First-principles data

compound  symmetry  method  remark  energy of mixing from In2STe2 and In2OTe2 in the I41md structure [meV/atom]
In4SOTe4  Imm2  HISS  doubtful: it includes the strain energy of another functional's geometry  0.518